{"formula": "SrCu₂Au₄", "sg": "I4/mmm, tetragonal", "xc": "DFT (r2SCAN)", "electric field gradient Vzz at Au [×10²¹ V/m²]": 18.8, "EFG asymmetry (Au)": 0.54, "modulus of the gold nuclear quadrupole coupling e²Qq/h [MHz]": 249, "highest NQR transition frequency for Au [MHz]": 130}
{"formula": "Sc₃IrSi₃", "sg": "Pnma, orthorhombic", "xc": "DFT (r2SCAN)", "electric field gradient Vzz at Ir [×10²¹ V/m²]": 5.59, "EFG asymmetry (Ir)": 0.60, "modulus of the iridium nuclear quadrupole coupling e²Qq/h [MHz]": 110, "highest NQR transition frequency for Ir [MHz]": 58.4}
{"formula": "EuRuOsP₂", "sg": "I4̄m2, tetragonal", "xc": "DFT (r2SCAN)", "electric field gradient Vzz at Os [×10²¹ V/m²]": 18.6, "EFG asymmetry (Os)": 0.00, "modulus of the osmium nuclear quadrupole coupling e²Qq/h [MHz]": 386, "highest NQR transition frequency for Os [MHz]": 193}
{"formula": "YMgPt₂Ga₂", "sg": "P3̄m1, trigonal", "xc": "DFT (r2SCAN)", "electric field gradient Vzz at Pt [×10²¹ V/m²]": 24.3, "EFG asymmetry (Pt)": 0.00}
{"formula": "Rb₂Cu₂AuBr₆", "sg": "C2/m, monoclinic", "xc": "r2SCAN+rVV10", "electric field gradient Vzz at Au [×10²¹ V/m²]": 18.2, "EFG asymmetry (Au)": 0.02, "modulus of the gold nuclear quadrupole coupling e²Qq/h [MHz]": 241, "highest NQR transition frequency for Au [MHz]": 121}
{"formula": "Zr₃Ru₂IrGa₃", "sg": "P6̄2m, hexagonal", "xc": "DFT (r2SCAN)", "electric field gradient Vzz at Ir [×10²¹ V/m²]": 35.3, "EFG asymmetry (Ir)": 0.00, "modulus of the iridium nuclear quadrupole coupling e²Qq/h [MHz]": 697, "highest NQR transition frequency for Ir [MHz]": 349}
{"formula": "C₂₄H₁₆Cl₄Hg₂N₆", "sg": "P1̄, triclinic", "xc": "r2SCAN+rVV10", "electric field gradient Vzz at Hg [×10²¹ V/m²]": -35.3, "EFG asymmetry (Hg)": 0.26, "modulus of the mercury nuclear quadrupole coupling e²Qq/h [MHz]": 331, "highest NQR transition frequency for Hg [MHz]": 167}
{"formula": "Sc₄PtGe₃", "sg": "Pmm2, orthorhombic", "xc": "DFT (r2SCAN)", "electric field gradient Vzz at Pt [×10²¹ V/m²]": 18.1, "EFG asymmetry (Pt)": 0.86}
{"formula": "Y2IrAuAl4", "sg": "Amm2", "xc": "DFT (r2SCAN)", "electric field gradient Vzz at Ir [×10²¹ V/m²]": 9.98, "EFG asymmetry (Ir)": 0.02, "modulus of the iridium nuclear quadrupole coupling e²Qq/h [MHz]": 197, "highest NQR transition frequency for Ir [MHz]": 98.4, "electric field gradient Vzz at Au [×10²¹ V/m²]": 16.6, "EFG asymmetry (Au)": 0.25}
{"formula": "HgAuF₅", "sg": "P1̄, triclinic", "xc": "r2SCAN+rVV10", "electric field gradient Vzz at Hg [×10²¹ V/m²]": -27.8, "EFG asymmetry (Hg)": 0.14, "modulus of the mercury nuclear quadrupole coupling e²Qq/h [MHz]": 260, "highest NQR transition frequency for Hg [MHz]": 131, "electric field gradient Vzz at Au [×10²¹ V/m²]": -15.0, "EFG asymmetry (Au)": 0.54}
{"formula": "Sr₂Cu₄AuGe₃", "sg": "P4̄m2, tetragonal", "xc": "DFT (r2SCAN)", "electric field gradient Vzz at Au [×10²¹ V/m²]": 19.3, "EFG asymmetry (Au)": 0.00}
{"formula": "Ba₂PtAg₂", "sg": "C2/m, monoclinic", "xc": "DFT (r2SCAN)", "electric field gradient Vzz at Pt [×10²¹ V/m²]": 20.4, "EFG asymmetry (Pt)": 0.44}
{"formula": "Y₂PtGa", "sg": "P2₁/m, monoclinic", "xc": "DFT (r2SCAN)", "electric field gradient Vzz at Pt [×10²¹ V/m²]": 30.4, "EFG asymmetry (Pt)": 0.11}
{"formula": "Sr₃CaGa", "sg": "P4₂/mnm, tetragonal", "xc": "DFT (r2SCAN)", "electric field gradient Vzz at Ca [×10²¹ V/m²]": 1.88, "EFG asymmetry (Ca)": 0.93, "modulus of the calcium nuclear quadrupole coupling e²Qq/h [MHz]": 1.86, "highest NQR transition frequency for Ca [MHz]": 0.361, "electric field gradient Vzz at Ga [×10²¹ V/m²]": 3.35, "EFG asymmetry (Ga)": 0.58}
{"formula": "LaScIn₂", "sg": "P4/mmm, tetragonal", "xc": "DFT (r2SCAN)", "electric field gradient Vzz at In [×10²¹ V/m²]": -1.83, "EFG asymmetry (In)": 0.00, "modulus of the indium nuclear quadrupole coupling e²Qq/h [MHz]": 34.1, "highest NQR transition frequency for In [MHz]": 5.68}
{"formula": "Pd₂PtBi₄", "sg": "R3̄m, rhombohedral", "xc": "DFT (r2SCAN)", "electric field gradient Vzz at Pt [×10²¹ V/m²]": -8.12, "EFG asymmetry (Pt)": 0.00}